[DFT (PBEsol)] Ge1 Si1 (R3m), under biaxial strain of -1% in the (11-20) plane: strain normal to the (11-20) plane = 0.510 %
[DFT (PBEsol)] Ge1 Sn1 (P-6m2), under biaxial strain of +1% in the (11-20) plane: strain normal to the (11-20) plane = -0.565 %
[DFT (PBEsol)] Co2 Ni1 Si4 Ti2 (P3m1), under biaxial strain of -0.75% in the (11-20) plane: strain normal to the (11-20) plane = 0.794 %
[DFT (PBE)] Cu3 Pt2 (R-3m), under biaxial strain of +1% in the (11-20) plane (remark: doubtful): strain normal to the (11-20) plane = -0.689 %
[DFT (PBE)] Al1 In1 O3 (R32), under biaxial strain of -2.25% in the (11-20) plane: strain normal to the (11-20) plane = 1.840 %
[DFT (PBE)] Ge5 Si1 (P3m1), under biaxial strain of +1.5% in the (11-20) plane: strain normal to the (11-20) plane = -0.579 %
[DFT (r2SCAN)] In2 N4 Sc1 Y1 (P3m1), under biaxial strain of -3% in the (11-20) plane: strain normal to the (11-20) plane = 3.548 %
[DFT (PBEsol)] Ba1 Pt5 (P6/mmm), under biaxial strain of +1% in the (11-20) plane: strain normal to the (11-20) plane = -1.001 %
[DFT (PBEsol)] In9 K1 Ni2 (P6/mmm), under biaxial strain of -2% in the (11-20) plane: strain normal to the (11-20) plane = 1.781 %
[PBE+D3(BJ)] Ga1 In3 Se4 (P3m1), under biaxial strain of -0.5% in the (11-20) plane: strain normal to the (11-20) plane = 0.261 %
[DFT (PBEsol)] CrTiNbN3 (P3m1), +2% biaxial strain in the (11-20) plane: strain normal to the (11-20) plane = -1.387 %
[DFT (PBEsol)] Cd1 Ce2 Hg1 O6 (R32), under biaxial strain of +3.6% in the (11-20) plane: strain normal to the (11-20) plane = -4.062 %
[DFT (PBE)] 2H delafossite copper indium oxide, under biaxial strain of +0.8% in the (11-20) plane: strain normal to the (11-20) plane = -0.764 %
[DFT (r2SCAN)] Ti7C3N4 (R3m), -1.5% biaxial strain in the (11-20) plane: strain normal to the (11-20) plane = 0.856 %
[DFT (PBEsol)] In1 N4 Sc1 Y2 (R3m), under biaxial strain of +2.4% in the (11-20) plane: strain normal to the (11-20) plane = -1.303 %
[DFT (PBEsol)] magnesium tin nitride (R3m), under biaxial strain of +2% in the (11-20) plane: strain normal to the (11-20) plane = -1.170 %
[DFT (PBE)] CoNiO2 (R-3m), -2.4% biaxial strain in the (11-20) plane: strain normal to the (11-20) plane = 3.589 %
[DFT (PBEsol)] In2GaAlO6 (R3), -0.75% biaxial strain in the (11-20) plane: strain normal to the (11-20) plane = 0.558 %
[DFT (PBE)] As2 Au1 Ba2 Pt1 (P-6m2), under biaxial strain of +1.5% in the (11-20) plane: strain normal to the (11-20) plane = -1.193 %
[DFT (PBEsol)] corundum-type In2O3 (R-3c), +2% biaxial strain in the (11-20) plane: strain normal to the (11-20) plane = -1.891 %
[r2SCAN+D3(BJ)] IrTe2 (P-3m1), +1.5% biaxial strain in the (11-20) plane: strain normal to the (11-20) plane = -1.194 %
[DFT (PBE)] Al5 N6 Y1 (P3m1), under biaxial strain of +3% in the (11-20) plane: strain normal to the (11-20) plane = -1.592 %
[DFT (PBE)] Al1 Ni1 Zr1 (P-62m), under biaxial strain of -1% in the (11-20) plane: strain normal to the (11-20) plane = 0.924 %